DFT results

At the PBEsol+D3(BJ) level, Cu3AsS4 (I-42m) shows an electronic density of states near the Fermi level (within about 0.4 eV) of 0.231 states/eV per atom.
According to DFT-LDA, NbCoAl5 (P4/mmm) has an electronic density of states near the Fermi level (within about 0.4 eV) of 0.508 states/eV per atom.
According to r²SCAN, neutral V_{Rb} in Rb2KPdF6 (I4/m) (calculated in a cell of 30 atoms) has an electronic density of states near the Fermi level (within about 0.4 eV) of 0.345 states/eV per atom.
At the r²SCAN level, neutral V_{Ti} in C49-TiSi2 (calculated in a cell of 30 atoms) shows an electronic density of states near the Fermi level (within about 0.4 eV) of 0.265 states/eV per atom.
At the HSE level, Ir_{Pt} in Cu3Au-type TiPt3 (sublattice concentration 1/24) shows an electronic density of states near the Fermi level (within about 0.4 eV) of 0.263 states/eV per atom.
At the r2SCAN+rVV10 level, neutral Co_{S} in CoTeS2 (R-3m) (calculated in a cell of 28 atoms) shows an electronic density of states near the Fermi level (within about 0.4 eV) of 0.383 states/eV per atom.
At the r2SCAN+D3(BJ)-ATM level, Sr3Ti2RuO9 (Cmmm) shows an electronic density of states near the Fermi level (within about 0.4 eV) of 0.119 states/eV per atom, a near-EF spin polarization of -80.42 % and a largest atomic spin magnetic moment of 1.239 μB.
According to GGA-PBEsol, Ga5AlN3P3 (Cm) has an electronic density of states near the Fermi level (within about 0.4 eV) of 0.027 states/eV per atom.
According to HISS, Ti4TaRu3Cu2 (Cm) has an electronic density of states near the Fermi level (within about 0.4 eV) of 0.392 states/eV per atom.
According to BEEF-vdW, Si_{Cr} in rock salt CrN (sublattice concentration 1/16) (remark: not the ground state) has an electronic density of states near the Fermi level (within about 0.4 eV) of 0.829 states/eV per atom, a near-EF spin polarization of 51.91 % and a largest atomic spin magnetic moment of 2.165 μB.
According to r²SCAN, Zn substituting for Al (2-fold site) in BaNi2Al9 (P6/mmm) (1 in 18) has an electronic density of states near the Fermi level (within about 0.4 eV) of 0.289 states/eV per atom.
According to r²SCAN, Au_{Co} (next to 4 Co, 4 Pd and 4 Pt) in Co5Pt3Pd2 (P4/mmm) (20% Au doping) has an electronic density of states near the Fermi level (within about 0.4 eV) of 0.800 states/eV per atom, a near-EF spin polarization of -62.76 %, a total spin magnetic moment of the cell of 9.906 μB and a largest atomic spin magnetic moment of 2.199 μB.
According to HSE, neutral V_{Te} in TaPd6Te (P4/mmm) (calculated in a cell of 32 atoms) has an electronic density of states near the Fermi level (within about 0.4 eV) of 0.350 states/eV per atom.
According to OFR2, Ag_{Ni} (site 1 of 2) in Pd5Ni3 (P4/mmm) (16.7% Ag doping) has an electronic density of states near the Fermi level (within about 0.4 eV) of 1.241 states/eV per atom, a near-EF spin polarization of -50.26 %, a total spin magnetic moment of the cell of 6.884 μB and a largest atomic spin magnetic moment of 0.866 μB.
At the GGA-PBEsol level, Sc_{Zr} (14-fold site) in Zr5Al2Sn (Fmmm) (sublattice concentration 1/20) shows an electronic density of states near the Fermi level (within about 0.4 eV) of 1.166 states/eV per atom.
According to GGA-PBEsol, a neutral Zr vacancy (next to 2 C and 1 O) in Zr4CO (Pnc2) (24-atom cell) has an electronic density of states near the Fermi level (within about 0.4 eV) of 0.745 states/eV per atom.